Computed values

* a-In-Ga-O (cation ratio In:Ga = 1:2), Ga atom (with a share of the trapped electrons; neighbours O at 1.85, 1.93 and 2.02 Å; nearest metal Ga at 2.47 Å; 1.75 Å from the defect) at an O vacancy holding one H (charge -1; as H on metal; the missing O was bonded to 2 Ga; nearest metals Ga at 1.4 Å, Ga at 1.7 Å, Ga at 2.6 Å, In at 2.9 Å and In at 3.5 Å): HSE06 on r2SCAN geometries (remark: such values missed their lab check; a learned potential made the glass; metals trap two of the electrons, and in HSE06 such forms are almost never as stable as charge +1; the sign means little, as η is near 1) ⁷¹Ga QCC (C_Q) -30.8 MHz, η (EFG) 0.92
* a-InGaZnO (In:Ga:Zn = 1:4:1), Ga atom (bonded to 4 O; 3.77 Å from the defect) at interstitial H (charge +1; as a hydroxyl; nearest metals Ga at 2.5 Å, Ga at 2.6 Å, Ga at 2.6 Å, Ga at 3.1 Å and Ga at 3.2 Å): r2SCAN (remark: such values missed their lab check; a learned potential made the glass) ⁷¹Ga QCC (C_Q) 16.3 MHz, η (EFG) 0.23
* a-Ga-Zn-O (cation ratio Ga:Zn = 2:1), Ga atom (bonded to 4 O at 1.82 to 1.88 Å) (the 4th highest in coupling of 4 such), sample 3, generated by quenching, no defect introduced: LAK on r2SCAN geometries (remark: such values missed their lab check; a learned potential made the glass) ⁷¹Ga QCC (C_Q) -14.5 MHz
* amorphous Ga-Zn oxide (Ga:Zn = 5:1), Ga atom (bonded to 5 O; 2.59 Å from the defect) at an O vacancy (charge +2; the missing O was bonded to 3 Ga; nearest metals Ga at 2.6 Å, Ga at 2.7 Å, Ga at 2.8 Å, Ga at 3.0 Å and Ga at 3.4 Å): LAK on r2SCAN geometries (remark: such values missed their lab check; a learned potential made the glass) ⁷¹Ga QCC (C_Q) 34.9 MHz